Computed values

| crystal | symmetry | case | method | remark | result |
|---|---|---|---|---|---|
| amorphous 2:1:1 indium-gallium-zinc oxide | - | O atom (bonded to 2 In and 2 Zn; 3.76 Å from the defect) at interstitial H (charge -1; as a hydroxyl; nearest metals Ga at 2.4 Å, In at 2.7 Å, In at 2.9 Å, Zn at 2.9 Å and In at 3.1 Å) | LAK on r2SCAN geometries | such values missed their lab check; a learned potential made the glass; the structure isn't a minimum in HSE06; it may ionize in a larger cell; metals trap two of the electrons, and in HSE06 such forms are almost never as stable as charge +1; includes a lasting rearrangement of the glass | ¹⁷O quadrupolar coupling constant C_Q 1.81 MHz |
| amorphous InGaO_x (In/Ga = 1/2) | - | H atom (neighbours Ga at 1.59 Å (which has 3 O), In at 2.31 Å (5 O); nearest O at 2.60 and 2.70 Å) at an O vacancy holding two H (charge +2; as one H on metal and a hydroxyl; the missing O was bonded to 1 In and 2 Ga; nearest metals Ga at 1.8 Å, In at 2.1 Å, Ga at 2.2 Å, In at 3.3 Å and Ga at 3.6 Å) | HSE06 on r2SCAN geometries | such values missed their lab check, which had only other elements; a learned potential made the glass; the structure isn't a minimum in HSE06 | electric quadrupole coupling constant C_Q of the ²H nucleus 0.072 MHz; η$_{Q}$ 0.08 |
| extra K atom in borophosphosilicate glass with 3 B and 2 P per 14 Si | - | +1 charge state, Fermi level at the middle of the gap, averaged over supercells using the most stable site in each | HSE06 on r2SCAN geometries | not checked against measurements; the glass is a bond-switching model | insertion energy relative to an isolated K atom -3.59 eV |
| first transition state in the aqueous oxidation of the Si-Si bond of SiH2(OH)-Si(OH)3 (a cluster model of silicon) by HO2⁻ | - | 3 further explicit waters, etchant at 1 mol/L, multistep oxidation; at this point: Si-O forms and H transfer | B3LYP-D4/C-PCM | - | distance between the central Si and the leaving Si 2.342 Å; magnitude of the unstable-mode frequency 707 1/cm; Si···O distance for the bond being formed 2.514 Å; entering group–reaction centre–leaving group angle 78 deg |
| diamond cubic silicon | - | interstitial Cd, spin state with total moment 1 μB for defect charge +1 and 0 μB for defect charge 0, metastable form of the defect at charge 0 | r2SCAN meta-GGA | one charge is never the lowest (negative U); such barriers missed their lab check, and real ones can be far lower | ΔE$_{b}$ for e⁻ capture (Marcus), initial charge state +1 1.35 eV |
| F2 adsorbed on a free monolayer of MoS2 | - | coverage 0.72 per nm², intact | r2SCAN+rVV10 | at best metastable, as a reacted form is lower in r2SCAN+rVV10 | smallest interatomic distance between non-bonded adsorbate F and surface S atoms 3.33 Å; largest F-F bond length change upon adsorption 0.004 Å |
| Ge(100)-(2×1), with one H on each dimer atom | - | reaction SnCl4 → SnCl3* + Cl*, 1.28 nm² cell, gas at 10 Pa | transition-state theory on r2SCAN+rVV10 | this method missed its lab check on sticking probabilities; a lower path may exist; with estimated vibrations | log10 of the net rate per site in s⁻¹ at 150 °C, ignoring competing reactions -13.2; log10 of the net rate per site in s⁻¹ at 250 °C, ignoring competing reactions -10.6; log10 of the net rate per site in s⁻¹ at 350 °C, ignoring competing reactions -8.9; log10 of the net rate per site in s⁻¹ at 450 °C, ignoring competing reactions -8.0 |
| gaseous B(NCO)3 | - | name: tris(isocyanato)borane | ωB97M-V//ωB97X-D3(BJ) | - | change in cation energy upon geometry optimization from the neutral structure -0.51 eV |
| the gas-phase ion-pair formation e⁻ + InH3(PMe3) → InH3⁻ + PMe3⁺ + e⁻ | - | - | r2SCAN-D4//ωB97X-D3(BJ) | not checked against measurements | reaction threshold energy from thermochemistry at 0 K 7.78 eV |
| clean Ta(110) | - | ordered monolayer of the thiol C4H10S (R-SH → RS* + ½ H2, R = butyl), grafting density 4.35 molecules/nm², 1 per simulation cell | rev-vdW-DF2 | not checked against measurements | energy of reaction per attached molecule starting from the unfunctionalised substrate and the gas (negative if downhill) -3.03 eV; area-normalized reaction energy with respect to the uncoated substrate and the vapor (negative values favorable) -13.2 eV/nm²; bare-substrate work function 5.01 eV |
| RhAl (rhodium aluminide) | Pm$\bar{3}$m | self-supporting film (orientation (100), thickness 1.94 nm), 13 atomic layers, Al-terminated on both sides, T = 300 K, transport along [011] | PBEsol on rescaled r2SCAN geometries | not checked against measurements | width-normalised ballistic conductance for a chemical potential shift of -0.2 eV 10.6 G₀/nm; width-normalised ballistic conductance for a chemical potential shift of -0.1 eV 12.9 G₀/nm; width-normalised ballistic conductance for a chemical potential shift of +0.1 eV 16.3 G₀/nm; width-normalised ballistic conductance for a chemical potential shift of +0.2 eV 18.4 G₀/nm |
| wurtzite AlN | P63mc | Zr on Al's site, charge +1 | HSE06 hybrid DFT | - | smallest eigenvalue of the on-site force-constant matrix of Zr 25.2 eV/Å²; middle eigenvalue of the on-site force-constant matrix of Zr 32.7 eV/Å²; on-site IFC of Zr (stiffest axis) 32.7 eV/Å² |